First-principles data

Calculations on Ca3SnSe4 (space group #166) with optB86b-vdW yield a formation energy of -1.7 eV/atom.
Calculations on Hf2Te3 (space group #148) with r2SCAN yield a density of 8.74 g/cm³, an energy above competing phases of 19 meV/atom, a cohesive energy of 4.81 eV/atom and a states at Fermi level of 0.39 per eV per atom.